PBE+D2 gives the (11-20) surface of Sc2In [P63/mmc] (7.6 Å film) an electronic DOS in a window of about ±0.2 eV centered on the Fermi energy of 1.419 states/eV per atom. DFT-LDA predicts that the (001) facet of CuAu2 [C2/c, no. 15] (6.8 Å thin film) has an electronic DOS in a window of about ±0.2 eV centered on the Fermi energy of 0.257 states/eV per atom. WC gives TiNbSi2 [Immm] an electronic DOS in a window of about ±0.2 eV centered on the Fermi energy of 0.485 states/eV per atom and an average electron speed at the Fermi level of 5.441 10⁵ m/s. GGA-PBEsol predicts that the (100) facet of MnP-type WP [Pnma, no. 62] (14.2 Å thin film) has an electronic DOS in a window of about ±0.2 eV centered on the Fermi energy of 0.480 states/eV per atom. PBE+D3(BJ) gives HfZrTaS6 [Cm] an electronic DOS in a window of about ±0.2 eV centered on the Fermi energy of 0.306 states/eV per atom. r2SCAN meta-GGA gives a slab model of the (010) surface of WMoSi4 (t_film ≈ 8 Å, surface ∥ parent {001}_tet) (remark: doubtful) an electronic DOS in a window of about ±0.2 eV centered on the Fermi energy of 0.365 states/eV per atom. RPBE+D3 predicts that the (100) surface of La2BiO2 [I4/mmm] (4.1 Å film) has an electronic DOS in a window of about ±0.2 eV centered on the Fermi energy of 0.435 states/eV per atom. DFT-LDA predicts that the (100) facet of AlSb [Cmcm, no. 63] (8.2 Å thin film) (remark: doubtful) has an electronic DOS in a window of about ±0.2 eV centered on the Fermi energy of 0.523 states/eV per atom. GGA-PBE gives the (100) facet of RuNi3 [Pmmn, no. 59] (4.1 Å thin film) an electronic DOS in a window of about ±0.2 eV centered on the Fermi energy of 1.806 states/eV per atom. GGA-PBE predicts that the (100) facet of YNi2B2C [I4/mmm, no. 139] (7.0 Å thin film) has an electronic DOS in a window of about ±0.2 eV centered on the Fermi energy of 0.473 states/eV per atom. r2SCAN meta-GGA predicts that the (100) facet of HfZr2Ti3N6 [C2/m, no. 12] (4.7 Å thin film) has an electronic DOS in a window of about ±0.2 eV centered on the Fermi energy of 0.531 states/eV per atom. GGA-PBE predicts that RhCo [R-3m, no. 166] has an electronic DOS in a window of about ±0.2 eV centered on the Fermi energy of 1.465 states/eV per atom, an average electron speed at the Fermi level of 3.486 10⁵ m/s, a degree of spin polarisation around EF of -33.87 % and a largest local spin magnetic moment μ_spin of 1.935 Bohr magnetons.